DFT results

| Crystal | Symmetry | Theory | Average DOS within approximately ±0.2 eV of the Fermi level [states/eV per atom] |
|---|---|---|---|
| Cr₃Mo₅ | P4/mmm | GGA-PBEsol | 0.716 |